Simulation summary

amorphous InGaZnO4 of low density (5.24 g/cm³), O atom (bonded to 2 Ga and 1 Zn; 3.43 Å from the defect) at an O vacancy (charge +2; the missing O was bonded to 1 In and 2 Zn; nearest metals Zn at 2.2 Å, In at 2.4 Å, Zn at 3.0 Å, Ga at 3.1 Å and Ga at 3.2 Å) by HSE06 on r2SCAN geometries (remark: such values missed their lab check; a learned potential made the glass) => C_Q(¹⁷O) 6.38 MHz